First-principles data

1. InGaZnO4 (P2/m), Cr on Ga's site, Ga and Zn ordered in rows, charge +1, spin 1, about Cs symmetry, nucleus: Cr with 5 O at 1.75 to 2.09 Å, part of the defect and with the most spin: HSE06 (remark: not checked against measurements) quadrupole coupling eQVzz/h of ⁵³Cr 31.5 MHz, field-gradient asymmetry η 0.17
2. amorphous mixed oxide of indium, gallium and zinc in the atomic proportions 1:3:2, Ga atom (neighbours O at 1.82, 1.92 and 1.95 Å; H at 1.95 Å; nearest metal Zn at 2.70 Å; 1.69 Å from the defect) with the most spin in its sphere at an O vacancy holding one H (charge 0; as H on metal; the missing O was bonded to 2 Ga and 1 Zn; nearest metals Ga at 1.7 Å, Zn at 1.9 Å, Ga at 1.9 Å, Ga at 2.9 Å and Zn at 3.5 Å): r2SCAN (remark: not checked against measurements; a learned potential made the glass; this method's Ga and In couplings were 30 to 70% too small in two measured radicals; the isotropic part lacks core polarization; this form is never the stable one in HSE06) isotropic ⁶⁹Ga hyperfine coupling 2271 MHz, principal ⁶⁹Ga hyperfine value (smallest in size) 2204 MHz, principal ⁶⁹Ga hyperfine value (middle in size) 2208 MHz, principal ⁶⁹Ga hyperfine value (largest in size) 2402 MHz
3. Hf0.5Zr0.5O2 (Pca2₁) doped with Si at 3.12% of the cation sublattice, zero stress, one Zr16Hf15SiO64 special quasirandom structure (SQS): r²SCAN+rVV10 (remark: not checked against measurements) Hill bulk modulus 216 GPa, Hill shear modulus 111 GPa
4. production of SiH3⁻ plus Ga(SiH3) by dissociative attachment of a free electron to vapor-phase Ga(SiH3)2: B2GP-PLYP-D3(BJ)//ωB97X-D3(BJ) (remark: not checked against measurements) thermochemical threshold energy at 0 K 0.24 eV
5. Si(100)-(2×1), with one H on each dimer atom, reaction Si-H* + GeCl4 → Si-Cl* + GeHCl3, 1.18 nm² cell: r²SCAN+rVV10 length of the new Si-Cl bond in the product 2.08 Å
6. hydrogenated amorphous silicon carbide (SiC:H) with 42% H (modelled as Si40C44H60), reaction Si-Si + H2 → Si-H + H-Si of one molecule with one Si-Si bond, at one 2.29 Å bond picked for a low transition state, with the attacked Si bonded to 2 C and 2 Si, and the leaving Si to 1 H, 2 C and 1 Si at angles of 94°, 107° and 116° to the bond: rev-vdW-DF2 on r²SCAN+rVV10 geometries (remark: the same calculation in r2SCAN+rVV10 missed its lab check on reaction energies; the glass is a bond-switching model; other bonds change too) reaction energy (from the free gas and the empty glass, negative if favourable) 0.20 eV
7. elementary step CCCCC* → CCCC* + C* on CoAl(110) with mixed Al/Co termination: r²SCAN+rVV10//rev-vdW-DF2 (remark: not checked against measurements; the slab's lower magnetic state isn't used) reaction energy (each species adsorbed separately) -0.38 eV
8. cubic boron nitride, H in an interstitial position (H_i), charge state +1, Cs symmetry: RPBE at r²SCAN's lattice bond length H-N (at the defect) 1.015 Å, distance H···N (to the nearest acceptor that the defect's H faces) 1.716 Å
9. α-cristobalite SiO2(101) surface with 4.9 Si-H groups per nm², reaction Si-H* + Ru(tmm)(CO)3 → Si-Ru(CO)3(tmm·H)* (Ru(tmm)(CO)3 = tricarbonyl(trimethylenemethane)ruthenium), supercell area of 1.63 nm²: optB88-vdW//r²SCAN+rVV10 (remark: r2SCAN+rVV10 missed its lab check on barriers) activation barrier (from the adsorbed state) 2.57 eV, transition-state energy (relative to the separated reactants) 2.02 eV
10. SF6 adsorbate on the clean (110) surface of tungsten, coverage 0.88 per nm², reacted: split into SF (on W) and 5 × F (on W), 5 S-F bonds opened: rev-vdW-DF2 (remark: the same calculation in r2SCAN+rVV10 missed its lab check; other products may be lower) reactive adsorption energy from the gas (negative if exothermic) -11.63 eV
11. O vacancy in amorphous In–Ga–Zn–O with a cation ratio In:Ga:Zn of 1:4:1, first shell of O site = 3 Ga, mean, n = 8 sites: HSE06 (remark: a learned potential made the glass; probably too shallow; leaves out levels buried in the valence band; some of its traps are shallow in r2SCAN, and may ionise in a larger cell) filled Kohn-Sham defect level relative to the conduction band minimum (charge 0) -2.05 eV
12. amorphous mixed oxide of indium, gallium and zinc in the atomic proportions 2:2:1, O atom (bonded to 3 Ga at 1.85 to 2.05 Å), melt-quench model no. 3, without defects: HSE06 on r²SCAN geometries (remark: such values missed their lab check; a learned potential made the glass) quadrupole coupling C_Q of ¹⁷O 5.64 MHz
13. the gas-phase protolysis WF6 + N2H4 → W(NH2NH)F5 + HF: transition-state theory with Eckart tunneling on ωB97M-V//ωB97X-D3(BJ) (remark: this method missed its lab check on rates) log10 of the rate constant in cm³ molecule⁻¹ s⁻¹ (100 °C, high-pressure limit) -24.9, log10 of the rate constant in cm³ molecule⁻¹ s⁻¹ (200 °C, high-pressure limit) -22.6, log10 of the rate constant in cm³ molecule⁻¹ s⁻¹ (300 °C, high-pressure limit) -21.0, log10 of the rate constant in cm³ molecule⁻¹ s⁻¹ (400 °C, high-pressure limit) -19.9
14. oxygen vacancy in amorphous Ga–Zn–O (Ga:Zn = 1:5), N = 150 atoms, sample 3: HISS + transition-state theory with r²SCAN prefactors (remark: a learned potential made the glass; not checked against measurements) activation energy of the defect's diffusivity (charge +2, 100 to 400 °C) 1.71 eV, log10 of the diffusivity's Arrhenius prefactor in cm²/s (charge +2, 100 to 400 °C) -1.7
15. a-InGaO (In:Ga = 1:2), Ga atom (bonded to 4 O at 1.81 to 1.89 Å) (the 3rd highest in coupling of 3 such), melt-quench model no. 2, without defects: LAK on r²SCAN geometries (remark: such values missed their lab check; a learned potential made the glass) quadrupole coupling C_Q of ⁷¹Ga -22.7 MHz
16. the gas-phase dissociation SnCl2(NCMe) → SnCl2 + MeCN, NCMe: acetonitrile: ωB97M-V//ωB97X-D3(BJ) (remark: not checked against measurements) bond dissociation energy at 0 K 0.63 eV